DFT results

1. MgZr6Zn (space group Pm-3): r2SCAN meta-GGA bare conduction-electron plasma energy E$_p$ 3.32 eV, lowest-energy plasmon 15.64 eV, −Re(ε)/Im(ε) at a wavelength of 633 nm 0.53, solar absorptivity of the opaque material 32 %, T$_{vis}$ of a 10 nm film 20 %, mean interband ε″ (800–2500 nm) 59
2. Au$_4$BaSi (space group Cmcm): r2SCAN meta-GGA bare conduction-electron plasma energy E$_p$ 3.53 eV, lowest bare plasma energy over all polarisations 3.20 eV, −Re(ε)/Im(ε) at a wavelength of 633 nm 0.58, solar absorptivity of the opaque material 37 %, T$_{vis}$ of a 10 nm film 33 %, width of the hyperbolic region 0.00 eV
3. Ag$_5$Ca$_6$ (space group Immm): r2SCAN meta-GGA bare conduction-electron plasma energy E$_p$ 4.02 eV, lowest bare plasma energy over all polarisations 3.56 eV, lowest-energy plasmon 7.15 eV, −Re(ε)/Im(ε) at a wavelength of 633 nm 1.3, solar absorptivity of the opaque material 27 %, T$_{vis}$ of a 10 nm film 52 %
4. Co$_2$MgLaGe$_2$ (space group P4mm): r2SCAN meta-GGA bare conduction-electron plasma energy E$_p$ 3.07 eV, lowest bare plasma energy over all polarisations 2.01 eV, lowest-energy plasmon 14.66 eV, solar absorptivity of the opaque material 52 %, T$_{vis}$ of a 10 nm film 30 %, width of the hyperbolic region 0.00 eV
5. CaY2Rh2 (space group P4/mbm): r2SCAN meta-GGA bare conduction-electron plasma energy E$_p$ 2.92 eV, lowest bare plasma energy over all polarisations 2.64 eV, lowest-energy plasmon 9.97 eV, −Re(ε)/Im(ε) at a wavelength of 633 nm 0.01, solar absorptivity of the opaque material 44 %, T$_{vis}$ of a 10 nm film 29 %
6. germanium diphosphide (space group Pa$\bar{3}$): r2SCAN meta-GGA bare conduction-electron plasma energy E$_p$ 4.69 eV, solar absorptivity of the opaque material 48 %, T$_{vis}$ of a 10 nm film 22 %, mean interband ε″ (800–2500 nm) 19
7. In3SbS2 (space group Pmn21): r2SCAN+rVV10 bare conduction-electron plasma energy E$_p$ 4.67 eV, lowest bare plasma energy over all polarisations 3.13 eV, lowest-energy plasmon 14.55 eV, solar absorptivity of the opaque material 48 %, T$_{vis}$ of a 10 nm film 32 %, width of the hyperbolic region 0.00 eV
8. LaCaSi$_3$ (space group Cmcm): r2SCAN meta-GGA bare conduction-electron plasma energy E$_p$ 3.21 eV, lowest bare plasma energy over all polarisations 2.36 eV, lowest-energy plasmon 13.92 eV, −Re(ε)/Im(ε) at a wavelength of 633 nm 0.03, solar absorptivity of the opaque material 47 %, T$_{vis}$ of a 10 nm film 39 %
9. Ti2MoFe (space group P4/mmm): r2SCAN meta-GGA bare conduction-electron plasma energy E$_p$ 4.85 eV, lowest bare plasma energy over all polarisations 2.64 eV, lowest-energy plasmon 11.76 eV, −Re(ε)/Im(ε) at a wavelength of 633 nm 0.07, solar absorptivity of the opaque material 36 %, T$_{vis}$ of a 10 nm film 21 %
10. NiLaSi$_2$ (space group Cmmm): r2SCAN meta-GGA bare conduction-electron plasma energy E$_p$ 3.89 eV, lowest bare plasma energy over all polarisations 2.41 eV, lowest-energy plasmon 15.01 eV, solar absorptivity of the opaque material 46 %, T$_{vis}$ of a 10 nm film 26 %, width of the hyperbolic region 0.00 eV
11. Ti$_2$CSe (space group P6$_3$/mmc): r2SCAN meta-GGA bare conduction-electron plasma energy E$_p$ 2.70 eV, lowest bare plasma energy over all polarisations 2.47 eV, lowest-energy plasmon 9.08 eV, solar absorptivity of the opaque material 49 %, T$_{vis}$ of a 10 nm film 37 %, width of the hyperbolic region 0.00 eV
12. PtIrRh$_2$ (space group P4/mmm): r2SCAN meta-GGA bare conduction-electron plasma energy E$_p$ 7.75 eV, lowest bare plasma energy over all polarisations 6.77 eV, −Re(ε)/Im(ε) at a wavelength of 633 nm 1.0, solar absorptivity of the opaque material 17 %, T$_{vis}$ of a 10 nm film 11 %, width of the hyperbolic region 0.00 eV
13. La2CoAl4Ge2 (space group I4/mmm): r2SCAN meta-GGA bare conduction-electron plasma energy E$_p$ 2.89 eV, lowest bare plasma energy over all polarisations 1.25 eV, lowest-energy plasmon 14.72 eV, solar absorptivity of the opaque material 51 %, T$_{vis}$ of a 10 nm film 28 %, width of the hyperbolic region 0.14 eV
14. Cu$_4$Si (space group I4/m): r2SCAN meta-GGA bare conduction-electron plasma energy E$_p$ 7.49 eV, lowest bare plasma energy over all polarisations 7.29 eV, lowest-energy plasmon 18.46 eV, −Re(ε)/Im(ε) at a wavelength of 633 nm 1.3, solar absorptivity of the opaque material 25 %, T$_{vis}$ of a 10 nm film 40 %
15. Bi$_2$In$_3$Mg$_2$ (space group C2/m): r2SCAN+rVV10 bare conduction-electron plasma energy E$_p$ 4.85 eV, lowest bare plasma energy over all polarisations 4.14 eV, lowest-energy plasmon 11.40 eV, −Re(ε)/Im(ε) at a wavelength of 633 nm 0.33, solar absorptivity of the opaque material 28 %, T$_{vis}$ of a 10 nm film 11 %
16. Au$_4$AgLa (space group F$\bar{4}$3m): r2SCAN meta-GGA bare conduction-electron plasma energy E$_p$ 3.60 eV, lowest-energy plasmon 9.31 eV, −Re(ε)/Im(ε) at a wavelength of 633 nm 0.22, solar absorptivity of the opaque material 39 %, T$_{vis}$ of a 10 nm film 30 %, mean interband ε″ (800–2500 nm) 39
17. Ga$_2$Cu$_5$Ba (space group Immm): r2SCAN meta-GGA bare conduction-electron plasma energy E$_p$ 5.10 eV, lowest bare plasma energy over all polarisations 3.97 eV, lowest-energy plasmon 11.62 eV, −Re(ε)/Im(ε) at a wavelength of 633 nm 1.6, solar absorptivity of the opaque material 28 %, T$_{vis}$ of a 10 nm film 38 %
18. InRh$_4$Sr$_2$Ge$_3$ (space group P$\bar{4}$m2): r2SCAN meta-GGA bare conduction-electron plasma energy E$_p$ 3.78 eV, lowest bare plasma energy over all polarisations 3.08 eV, lowest-energy plasmon 13.41 eV, −Re(ε)/Im(ε) at a wavelength of 633 nm 0.37, solar absorptivity of the opaque material 39 %, T$_{vis}$ of a 10 nm film 31 %
19. Mg$_2$Sr$_2$Ba (space group P4/mbm): r2SCAN meta-GGA bare conduction-electron plasma energy E$_p$ 2.97 eV, lowest bare plasma energy over all polarisations 2.70 eV, lowest-energy plasmon 8.31 eV, −Re(ε)/Im(ε) at a wavelength of 633 nm 0.59, solar absorptivity of the opaque material 38 %, T$_{vis}$ of a 10 nm film 46 %
20. BaRh2SnGe (space group I4mm): r2SCAN meta-GGA bare conduction-electron plasma energy E$_p$ 3.15 eV, lowest bare plasma energy over all polarisations 2.71 eV, lowest-energy plasmon 11.59 eV, solar absorptivity of the opaque material 49 %, T$_{vis}$ of a 10 nm film 29 %, width of the hyperbolic region 0.00 eV
21. Pt$_5$PdHf$_2$ (space group Pbam): r2SCAN meta-GGA bare conduction-electron plasma energy E$_p$ 2.38 eV, lowest-energy plasmon 22.72 eV, onset of interband transitions 0.85 eV, solar absorptivity of the opaque material 45 %, T$_{vis}$ of a 10 nm film 12 %, width of the hyperbolic region 0.00 eV
22. WTaTi$_3$ (space group C2/m): r2SCAN meta-GGA bare conduction-electron plasma energy E$_p$ 3.02 eV, lowest bare plasma energy over all polarisations 2.80 eV, lowest-energy plasmon 9.91 eV, −Re(ε)/Im(ε) at a wavelength of 633 nm 0.05, solar absorptivity of the opaque material 40 %, T$_{vis}$ of a 10 nm film 25 %
23. MgPdPtZn (space group F-43m): r2SCAN meta-GGA bare conduction-electron plasma energy E$_p$ 6.95 eV, lowest-energy plasmon 15.49 eV, −Re(ε)/Im(ε) at a wavelength of 633 nm 0.76, solar absorptivity of the opaque material 29 %, T$_{vis}$ of a 10 nm film 36 %, mean interband ε″ (800–2500 nm) 25
24. MoTa$_6$ (space group I4/mmm): r2SCAN meta-GGA bare conduction-electron plasma energy E$_p$ 7.48 eV, lowest bare plasma energy over all polarisations 6.39 eV, lowest-energy plasmon 22.50 eV, −Re(ε)/Im(ε) at a wavelength of 633 nm 0.06, solar absorptivity of the opaque material 34 %, T$_{vis}$ of a 10 nm film 31 %
25. SnPdCu$_2$S$_4$ (space group I$\bar{4}$2m): r2SCAN meta-GGA bare conduction-electron plasma energy E$_p$ 3.12 eV, lowest bare plasma energy over all polarisations 3.00 eV, lowest-energy plasmon 1.30 eV, energy width of the transparent range above the plasmon 0.00 eV, solar absorptivity of the opaque material 62 %, T$_{vis}$ of a 10 nm film 66 %
26. La$_3$BaS$_4$ (space group P6$_3$/mmc): r2SCAN+rVV10 bare conduction-electron plasma energy E$_p$ 3.79 eV, lowest bare plasma energy over all polarisations 2.92 eV, lowest-energy plasmon 2.04 eV, energy width of the transparent range above the plasmon 0.00 eV, −Re(ε)/Im(ε) at a wavelength of 633 nm 0.60, solar absorptivity of the opaque material 47 %
27. Mg14GaAl (space group P-6m2): r2SCAN meta-GGA bare conduction-electron plasma energy E$_p$ 5.88 eV, lowest bare plasma energy over all polarisations 5.75 eV, lowest-energy plasmon 11.50 eV, −Re(ε)/Im(ε) at a wavelength of 633 nm 2.6, solar absorptivity of the opaque material 12 %, T$_{vis}$ of a 10 nm film 20 %
28. Ir$_2$Y$_2$Ca (space group P4/mbm): r2SCAN meta-GGA bare conduction-electron plasma energy E$_p$ 3.09 eV, lowest bare plasma energy over all polarisations 2.47 eV, lowest-energy plasmon 9.64 eV, −Re(ε)/Im(ε) at a wavelength of 633 nm 0.11, solar absorptivity of the opaque material 43 %, T$_{vis}$ of a 10 nm film 28 %
29. Zn$_2$Pd$_4$Ba$_3$ (space group C2/m): r2SCAN meta-GGA bare conduction-electron plasma energy E$_p$ 3.43 eV, lowest bare plasma energy over all polarisations 2.49 eV, lowest-energy plasmon 6.75 eV, −Re(ε)/Im(ε) at a wavelength of 633 nm 0.15, solar absorptivity of the opaque material 46 %, T$_{vis}$ of a 10 nm film 42 %
30. Zr$_3$MgN$_4$ (space group I4/mmm): r2SCAN meta-GGA bare conduction-electron plasma energy E$_p$ 5.87 eV, lowest bare plasma energy over all polarisations 4.16 eV, lowest-energy plasmon 2.44 eV, energy width of the transparent range above the plasmon 0.23 eV, −Re(ε)/Im(ε) at a wavelength of 633 nm 0.79, solar absorptivity of the opaque material 38 %
31. Pd$_2$ScLaSi$_2$ (space group P$\bar{3}$m1): r2SCAN meta-GGA bare conduction-electron plasma energy E$_p$ 4.10 eV, lowest bare plasma energy over all polarisations 3.76 eV, lowest-energy plasmon 13.60 eV, solar absorptivity of the opaque material 52 %, T$_{vis}$ of a 10 nm film 33 %, width of the hyperbolic region 0.00 eV
32. InAu$_2$Mg$_2$ (space group P4/mbm): r2SCAN meta-GGA bare conduction-electron plasma energy E$_p$ 6.89 eV, lowest bare plasma energy over all polarisations 6.73 eV, lowest-energy plasmon 9.81 eV, −Re(ε)/Im(ε) at a wavelength of 633 nm 1.9, solar absorptivity of the opaque material 15 %, T$_{vis}$ of a 10 nm film 23 %